Simulation summary

r²SCAN+rVV10 run on BiNbSe4 (#13) finished: crystallographic density Dx = 6.37 g/cm3, E_compound − E_competing phases = 75 meV per atom, E_coh = 3.98 eV atom⁻¹
r²SCAN+rVV10 run on MgV2Se4 (#12) finished: formation energy from the elements = -1.13 eV atom⁻¹
r2SCAN run on MgNiCr4S8 (#119), (1 1 0) face finished: surface energy γ = 0.72 J/m^2
r2SCAN run on LaYMgO4 (#63) finished: formation energy from the elements = -3.42 eV atom⁻¹
r2SCAN run on AgInI2 (#140) finished: calculated band gap = 1.06 eV
r²SCAN+rVV10 run on LiAg3Hg2Ge2Te8 (P-4) finished: formation energy from the elements = -0.18 eV atom⁻¹
r²SCAN+rVV10 run on Cu3WSe5 (#5) finished: net spin moment = 0.00 μB/atom
r2SCAN run on ScBe2CN (#156) finished: shear elastic modulus = 185 GPa, elastic modulus (E) = 425 GPa
a learned potential, on a structure that the potential relaxed and DFT didn't run on NiZrO3 (#62) finished: mean atomic volume of the structure optimised with a machine-learned potential and not with DFT = 10.24 Å³ per atom, MLIP formation energy (MLIP-relaxed structure, no DFT relaxation) = -2.714 eV atom⁻¹, MLP-predicted formation energy with respect to competing phases for a structure relaxed by the MLP only, without DFT = 63 meV per atom
r2SCAN run on Ru3B4 (#194) finished: bulk modulus B0 = 304 GPa
r²SCAN+rVV10 run on FeSc2TaS6 (#156) finished: crystallographic density Dx = 4.22 g/cm3, E_compound − E_competing phases = 73 meV per atom, E_coh = 5.54 eV atom⁻¹
r²SCAN+rVV10 run on Au4PCl (#12) finished: net spin moment = 0.00 μB/atom